Calculated properties

With HISS, we obtain for Ca on Si's site in 4H-SiC (P63mc) (on the quasi-cubic site of Si, net spin 1 μB at charge -1 and 0 μB at charge -2) a mass-weighted structural difference ΔQ = (Σ m_i ΔR_i²)^½ between charge states -1 and -2 of 1.16 amu^½ Å and a maximum displacement of any atom between the q = -1 and q = -2 geometries of 0.10 Å.
Calculations on substitutional scandium in c-Si (net magnetization 0 μB (q = +1), 1 μB (q = 0), metastable geometry for q = +1) with r2SCAN (remark: one charge would lose its carrier to a band) yield a mass-weighted structural difference ΔQ = (Σ m_i ΔR_i²)^½ between charge states +1 and 0 of 5.26 amu^½ Å and a maximum displacement of any atom between the q = +1 and q = 0 geometries of 0.58 Å.